DFT results

When an F atom (bonded to 3 Rh of the surface) of reacted SF6 (split into F3S (on Rh) and 3 × F (on Rh)) on pristine Rh(111) (coverage 1.01 per nm²) is calculated with r2SCAN+rVV10 (remark: other products may be lower), the shortest bond length F-Rh (to the surface) is 2.20 Å, the longest bond length F-Rh (to the surface) is 2.23 Å and the height above the adsorbate-free surface's top heavy atom is 1.6 Å.